Calculations on hexagonal ScAuO$_{2}$ (P6$_{3}$/mmc) (ε$_{biax}$ = +1% in the (0001) plane) with LAK (remark: doubtful) yield an effective mass of electrons of 0.78 m0.

Calculations on orthorhombic MgZn$_{5}$GeO$_{8}$ (Immm) with PBEsol yield an effective mass of electrons of 0.24 m0.

Calculations on monoclinic Sn2Pb4SeSTe4 (Cm) with r2SCAN (remark: doubtful) yield an effective mass of electrons of 0.16 m0.

With AM05, we obtain for tetragonal LiMnBr$_{4}$ (I-4) an effective mass of electrons of 1.81 m0.

Calculations on SrPbCl4 (R-3m) (1 + 1 superlattice) with v2-sregTM yield an effective mass of electrons of 0.73 m0.

With LAK, we obtain for KBC (P63/mmc) an effective mass of electrons of 0.32 m0.

With PBEsol, we obtain for monoclinic In$_{3}$YSb$_{2}$Se$_{6}$ (Cm) (remark: doubtful) an effective mass of electrons of 0.21 m0.

With PBEsol, we obtain for CaGeF6 (R-3) an effective mass of electrons of 0.72 m0.

Calculations on rhombohedral Sn$_{2}$Cd$_{3}$STe$_{4}$ (R3m) with r2SCAN (remark: doubtful) yield an effective mass of electrons of 0.23 m0.

Calculations on rhombohedral RbBaSrO$_{6}$I (R3) with PBEsol yield an effective mass of electrons of 0.60 m0.

Calculations on tetragonal LiAgAlGaS$_{4}$ (I-4) with LDA yield an effective mass of electrons of 0.27 m0.

Calculations on trigonal InAlN$_{2}$ (P3m1) (+1.5% axial strain in the [0001] direction) with PBEsol+D3(BJ) yield an effective mass of electrons of 0.13 m0.

Calculations on tetragonal CsRbN$_{3}$I (P42$_{1}$2) with HSE06 (remark: doubtful) yield an effective mass of electrons of 0.68 m0.

With LDA, we obtain for triclinic RbMgAsBr$_{5}$Cl (P1) an effective mass of electrons of 1.10 m0.

With PBEsol, we obtain for monoclinic CuAgSiSe$_{3}$ (P2$_{1}$) an effective mass of electrons of 0.08 m0.

With r2SCAN, we obtain for tetragonal SrInAlTe$_{4}$ (P4/nbm) an effective mass of electrons of 0.24 m0.

Calculations on cubic Sc$_{5}$AgS$_{8}$ (F-43m) with LDA yield an effective mass of electrons of 0.57 m0.

Calculations on monoclinic Ag$_{2}$Al$_{2}$Se$_{3}$Te (C2) with optB86b-vdW yield an effective mass of electrons of 0.12 m0.

Calculations on orthorhombic MgHgTe$_{2}$ (Pmn2$_{1}$) with r2SCAN yield an effective mass of electrons of 0.09 m0.

Calculations on trigonal BaSrAg$_{2}$P$_{2}$ (P-3m1) with HSE06 (remark: doubtful) yield an effective mass of electrons of 0.98 m0.

Calculations on CsNaLiP (R3m) with r2SCAN yield an effective mass of electrons of 0.20 m0.

Calculations on tetragonal Rb$_{2}$Mg$_{2}$PBi (P4mm) with PBEsol yield an effective mass of electrons of 0.10 m0.

With HSE06, we obtain for rhombohedral CuSiAsO (R3m) an effective mass of electrons of 0.32 m0.

With rev-vdW-DF2, we obtain for monoclinic SrSe$_{3}$ (Pc) an effective mass of electrons of 0.14 m0.

Calculations on monoclinic Y$_{3}$BiS$_{4}$Se$_{2}$ (Pm) with GLLB-SC yield an effective mass of electrons of 0.68 m0.

With LDA, we obtain for tetragonal Ga$_{2}$SiS (I-42d) (remark: doubtful) an effective mass of electrons of 0.43 m0.

Calculations on rhombohedral Cs$_{3}$Au$_{3}$P$_{2}$ (R-3m) with v2-sregTM yield an effective mass of electrons of 0.48 m0.

With r2SCAN, we obtain for Ag2Hf2NbPO10 (C2) an effective mass of electrons of 0.51 m0.

With r²SCAN+rVV10, we obtain for PbB2HfO6 (R-3) an effective mass of electrons of 0.69 m0.

Calculations on monoclinic Ag$_{2}$SiS$_{3}$ (C2/c) with AK13 yield an effective mass of electrons of 0.31 m0.

Calculations on SrSn2Te3 (P-3m1) with rSCAN yield an effective mass of electrons of 0.19 m0.

Calculations on orthorhombic CdMg$_{2}$ZnSeTe$_{3}$ (Amm2) with HSE06 yield an effective mass of electrons of 0.18 m0.